Simulation summary

InGaAl2P4 [#6], Pm-type order, 46% pairs of dissimilar atoms / LDA / E − E(Pm order, 62% unlike pairs): 0.062 meV per atom
In2Ga2P2SbAs [#6], Pm-type order, 46% pairs of dissimilar atoms / r²SCAN / E − E(Pm order, 62% unlike pairs): 21.52 meV per atom
In4NPAs2 [Pm], Pm order with 46% unlike pairs / PET-OMat-S (machine-learned potential) / E − E(Pm order, 62% unlike pairs): 18.88 meV per atom